When BCl3 on an a-SiO2 slab with surface densities of 2.1 trimethylsiloxy and 2.1 OH per nm² (0.69 intact molecules per nm²) is calculated with HSE06-D3//r2SCAN+rVV10 (remark: not checked against measurements; distant slab atoms move, so it may depend on the cell's size; one small patch, and a learned potential made the glass; the surface is metastable, as it has a lower form; at best metastable, as a reacted form is lower in r2SCAN+rVV10), the adsorption energy (negative if bound) is -0.76 eV. We ran ωB97M-V//r2SCAN+rVV10 on MeCHO adsorbed on Si(100)-(2×1), with one Cl on each dimer atom (0.85 intact molecules per nm²) (remark: not checked against measurements; at best metastable, as a reacted form is lower in r2SCAN+rVV10) and found that its adsorption energy (negative if bound) is -0.23 eV. When Ru(EtCp)2 adsorbed on hydroxylated monoclinic HfO2(-111), with 2.3 terminal OH and 2.3 bridging OH per nm² (0.76 intact molecules per nm²) is calculated with HSE06-D3//r2SCAN+rVV10 (remark: not checked against measurements), the adsorption energy (negative if bound) is -1.29 eV. We ran optB88-vdW//rev-vdW-DF2 on adsorbed H2 on Ru(0001) with preadsorbed I at 5.9 atoms/nm² (periodic surface cell of 1.02 square nanometres) (remark: the same calculation in rev-vdW-DF2 missed its lab check on clean surfaces) and found that its adsorption energy (negative if bound) is -0.43 eV. We ran rev-vdW-DF2//r2SCAN+rVV10 on F2 adsorbed on amorphous Al2O3 with 7.2 OH per nm² (coverage 0.90 per nm², intact) (remark: not checked against measurements; one small patch, and a learned potential made the glass; the surface is metastable, as it has a lower form; at best metastable, as a reacted form is lower in r2SCAN+rVV10) and found that its adsorption energy (negative if bound) is -0.79 eV.